Calculated properties

zinc-blende Si0.5Ge0.5, Nb atom occupying a Si lattice site, an ordered alloy, charge 0, spin 1/2, about D2d symmetry, nucleus: Si with 4 Ge at 2.39 to 2.40 Å, 3.97 Å from the atom with the most spin, mean of 8 alike
functional: HSE06
remark: the isotropic part lacks core polarization
²⁹Si isotropic hyperfine coupling constant: -25.3 MHz
²⁹Si dipolar hyperfine coupling T (A∥ = a_iso + 2T): -1.10 MHz

NH3-aided attack of water that breaks the Ge–Ge bond of the Ge cluster model GeH(OH)2-GeH3 in the aqueous phase, with 3 extra explicit water molecules and 1 M etchant, via an associative route
functional: ωB97M-V/SMD//B3LYP-D4
remark: this method missed its lab check; ωB97M-V's barriers for Ge and SiGe are far above those from measured etch rates
ΔE‡_elec(gas) contribution to ΔG‡ (25 °C): 55.7 kJ/mol
solvation part of ΔG_act (continuum model, T = 25 °C): 0.2 kJ/mol
ΔZPVE term in ΔG‡ (25 °C): -3.8 kJ/mol
thermal enthalpy contribution to the Gibbs free energy of activation at 25 °C: -2.5 kJ/mol
ΔG‡ − ΔH‡ at 25 °C (entropic term, −TΔS‡): 58.0 kJ/mol

the aqueous conversion of [Mn(H2PO4)2(H2O)4] (octahedral, sextet, ligand bound by 2 phosphoryl O, protonated at phosphoryl O ×4) to [Mn(H2PO4)2(H2O)3] (trigonal bipyramidal, sextet, ligand bound by 2 phosphoryl O, protonated at phosphoryl O ×4), balanced by liquid water; ligand, in any protonation state: phosphate
functional: PBE0-D3(BJ)/SMD//B3LYP-D4 with no outer waters
remark: not checked against measurements
ΔG°(25 °C): 11.7 kJ/mol

fluorinated α-Al2O3 (0001) surface with an F coverage of 10.2 nm⁻², ligand transfer F* + CCl4 → Cl* + CFCl3, which hands Cl to a top Al atom (originally bonded to 2 O and 2 F), periodic surface cell, 1.37 nm² in area
functional: rev-vdW-DF2//r2SCAN+rVV10
remark: r2SCAN+rVV10 missed its lab check on barriers; the starting site has a lower form
Ea from the adsorbed state: 0.42 eV
TS energy relative to separated reactants: 0.14 eV
backward barrier from the adsorbed product state: 0.33 eV
highest overall barrier between any state and a later state, with the desorption step counted: 0.42 eV

SnCl2F2 + HF → SnClF3 + HCl (gas-phase protonolysis)
functional: ωB97X-D3(BJ)
298 K reaction entropy at 1 bar: -0.2 J/(mol K)
ΔZPE of reaction: -4.4 kJ/mol

monoclinic ZrO2 in P21/c, F on O's site next to Y on Zr's site, charge -1, spin 1/2, on the O site with 3 Zr at a mean 2.09 Å, about C1 symmetry, nucleus: Zr with 7 O at 2.05 to 2.30 Å, 3.31 Å from the atom with the most spin
functional: DD-PBE0 on HSE06 geometries
remark: hardly checked against measurements for such a metal; the orbital term is left out, and may be large; the isotropic part lacks core polarization
⁹¹Zr anisotropic hyperfine coupling constant b (A∥ = a + 2b): -1.91 MHz

amorphous SiO2 with a surface OH density of 4.1 nm⁻², band of the Si-O stretch of OH bonded to Ru and Si (one mode per cell) at the reacting site before the step O-H* + O-Ru(EtCp)* → (O)2Ru* + EtCpH (earlier: Ru(EtCp)(dmpd) binds at O-H and loses dmpd as Hdmpd; dmpd = 2,4-dimethylpentadienyl), computational cell 1.5 nm² in area
functional: GGA-PBEsol
remark: not checked against measurements; one small patch, and a learned potential made the glass
infrared intensity per cell for polarization perpendicular to the surface: 4.2 km/mol

4H-SiC in P63mc, Mg on Si's site next to Ti on Si's site, on the quasi-cubic site of Si and the quasi-cubic site of Si, net spin 1 μB at charge -1 and 0 μB at charge -2
functional: DD-r2SCAN
remark: from an extrapolated curve; such barriers missed their lab check, and real ones can be far lower
classical hole-capture energy barrier from the crossing of the configuration-coordinate curves, initial charge -2: 0.79 eV

amorphous In-Ga-Zn-O (In:Ga:Zn = 1:4:1), O atom (bonded to 3 Ga; 2.11 Å from the defect) at an O vacancy holding two H (charge +2; as one H on metal and a hydroxyl; the missing O was bonded to 2 Ga and 1 Zn; nearest metals Ga at 1.8 Å, Ga at 1.9 Å, Zn at 2.6 Å, Ga at 2.9 Å and Ga at 3.7 Å)
functional: r²SCAN
remark: not checked against measurements; a learned potential made the glass; without the cell's charged background, about 0.2 eV higher per unit of positive charge; with the core hole its sign may differ
O 1s XPS binding energy shift (initial-state approximation) referenced to the mean of all O sites in the defect-free film: 0.04 eV
ΔEB(O 1s, initial state) with respect to the same site in the defect-free cell: 0.28 eV

amorphous Ga-Zn oxide (Ga:Zn = 1:5), O atom (bonded to 4 Zn; 3.33 Å from the defect) at an O vacancy (charge 0; the missing O was bonded to 4 Zn; nearest metals Zn at 1.3 Å, Zn at 1.7 Å, Zn at 1.8 Å, Zn at 2.9 Å and Zn at 3.5 Å)
functional: LAK on r2SCAN geometries
remark: such values missed their lab check; a learned potential made the glass
¹⁷O quadrupole coupling constant (C_Q): -1.81 MHz

antiparallel bilayer of boron phosphide in Ab Ac stacking, atomic planes listed from the bottom, A/B/C for anions and a/b/c for cations
functional: LDA
remark: not checked against measurements
energy relative to Ab Ba stacking: -16.22 meV per unit cell
interlayer distance between facing atomic planes: 3.786 Å

amorphous oxide of In and Zn in the atomic ratio 5:1, O atom (bonded to 3 In; to 4 In without the defect; 2.61 Å from the defect) at an O vacancy holding one H (charge +1; as H on metal; the missing O was bonded to 3 In; nearest metals In at 1.9 Å, In at 2.0 Å, In at 2.1 Å, In at 3.6 Å and In at 3.7 Å)
functional: HSE06 on r2SCAN geometries
remark: such values missed their lab check; a learned potential made the glass
¹⁷O quadrupole coupling constant (C_Q): 4.43 MHz

gas-phase dissociative electron attachment e⁻ + W(CO)5(NMe3) → W(CO)5⁻ + NMe3
functional: ωB97M-V//ωB97X-D3(BJ)
remark: not checked against measurements
reaction threshold energy from thermochemistry at 0 K: -0.53 eV

lone Bi adatom at a step of Ir(100) whose edge runs along a close-packed row
functional: RPBE
remark: the same calculation in r2SCAN+rVV10 missed its lab check on metal adatoms
adatom adsorption energy at the lower step edge, referenced to the isolated atom (negative if bound): -4.461 eV

transition state for Cl penetration into the Mo(111) surface, θ = 1.9 Cl atoms nm⁻², between the preferred surface site and the preferred subsurface site 2.15–4.3 Å deep
functional: rev-vdW-DF2
remark: the saddle leads to a state with a displaced host atom
frozen-host vibration frequency of the chlorine atom for the softer of its two modes transverse to the path: 329 cm^-1
higher of the two Cl vibrational frequencies perpendicular to the path (host atoms fixed): 477 cm^-1

amorphous In-Ga-Zn-O (In:Ga:Zn = 2:1:1), Zn atom (bonded to 4 O; to 3 O without the defect; 2.40 Å from the defect) at interstitial H (charge -1; as a hydroxyl; nearest metals Zn at 2.4 Å, Zn at 2.4 Å, Ga at 2.8 Å, In at 2.9 Å and Ga at 3.0 Å)
functional: LAK on r2SCAN geometries
remark: such values missed their lab check; a learned potential made the glass; it may ionize in a larger cell; metals trap two of the electrons, and in HSE06 such forms are almost never as stable as charge +1; the sign means little, as η is near 1
⁶⁷Zn quadrupolar coupling constant C_Q: 26.4 MHz